{"compound": "magnesium lanthanum silicide Mg6La2Si3", "space_group": "P31m", "system": "neutral V_Si, 66-atom supercell", "method": "r2SCAN+SOC", "density of states within about 0.4 eV of the Fermi level [states/eV per atom]": 0.253}
{"compound": "intermetallic TiRu2IrCo4", "space_group": "C2/m", "method": "PBEsol", "density of states within about 0.4 eV of the Fermi level [states/eV per atom]": 1.272}
{"compound": "Heusler FeCo2Ga", "method": "optPBE-vdW", "density of states within about 0.4 eV of the Fermi level [states/eV per atom]": 0.513, "spin polarisation near the Fermi level [%]": -16.86, "largest spin moment on one atom [μB]": 2.715}
{"compound": "Mo2CoNi", "space_group": "P4/mmm", "method": "r2SCAN+rVV10", "density of states within about 0.4 eV of the Fermi level [states/eV per atom]": 0.729, "spin polarisation near the Fermi level [%]": 15.70, "largest spin moment on one atom [μB]": 1.216}
{"compound": "Ga2AlNAs2", "space_group": "P3m1", "system": "C_N (next to 1 Al), 12.5% C-doped", "method": "r2SCAN", "density of states within about 0.4 eV of the Fermi level [states/eV per atom]": 0.097}
{"compound": "intermetallic Mg3ScZn8", "space_group": "P3m1", "system": "neutral V_Zn (site 3 of 4), 36-atom supercell", "method": "LDA", "density of states within about 0.4 eV of the Fermi level [states/eV per atom]": 0.373}
{"compound": "titanium platinum sulfide TiPtS4", "space_group": "P-3m1", "system": "N_S (next to 3 Ti), 1 of 16 replaced", "method": "r2SCAN+D3(BJ)", "density of states within about 0.4 eV of the Fermi level [states/eV per atom]": 0.155}
{"compound": "yttrium bismuth oxide Y2BiO2", "space_group": "I4/mmm", "method": "rVV10", "density of states within about 0.4 eV of the Fermi level [states/eV per atom]": 0.128}
{"compound": "ScRhGe", "space_group": "Pnma", "system": "Hf substituting for Sc, 1 in 8", "method": "r2SCAN+SOC", "density of states within about 0.4 eV of the Fermi level [states/eV per atom]": 0.438}
{"compound": "intermetallic SrCa2Mg9", "space_group": "R-3m", "system": "Y_Ca, 1 of 8 replaced", "method": "LDA+U", "density of states within about 0.4 eV of the Fermi level [states/eV per atom]": 0.652}
{"compound": "intermetallic Pd12AgSn3", "space_group": "P4/mmm", "system": "neutral B_i, 32-atom supercell", "method": "r2SCAN", "remark": "doubtful", "density of states within about 0.4 eV of the Fermi level [states/eV per atom]": 0.488}
{"compound": "cesium mercury fluoride Cs2HgF5", "space_group": "P4/mmm", "system": "Al_Hg, 1 of 4 replaced", "method": "PBEsol", "density of states within about 0.4 eV of the Fermi level [states/eV per atom]": 0.319}
{"compound": "NbMoN", "space_group": "P4/nmm", "method": "PBEsol", "density of states within about 0.4 eV of the Fermi level [states/eV per atom]": 0.324}
{"compound": "intermetallic Ca4MgSn3", "space_group": "C2/c", "system": "neutral V_Mg, 32-atom supercell", "method": "LDA", "density of states within about 0.4 eV of the Fermi level [states/eV per atom]": 0.688}
{"compound": "SrCuO2", "space_group": "Cmcm", "system": "Sb substituting for Cu, 1 in 8", "method": "r2SCAN+rVV10", "density of states within about 0.4 eV of the Fermi level [states/eV per atom]": 0.224}
{"compound": "intermetallic Fe5Al6", "space_group": "C2/m", "method": "vdW-DF2", "density of states within about 0.4 eV of the Fermi level [states/eV per atom]": 0.852, "spin polarisation near the Fermi level [%]": -34.85, "largest spin moment on one atom [μB]": 1.929}